First-principles data

DFT-PBEsol run on tetragonal Y2NBi (P4/nmm, No. 129), +2% biaxial strain in the (110) plane, other dimensions held finished: min. optical phonon freq. at Γ (imag. as negative) = 46.79 1/cm